| compound | theory | remark | thermochemical threshold energy at 0 K [eV] |
|---|---|---|---|
| gas-phase DI process e⁻ + ZnCl(NSi2H6) → 2e⁻ + ZnCl⁺ + NSi2H6 | PBE0-D3(BJ)//ωB97X-D3(BJ) | not checked against measurements | 12.68 |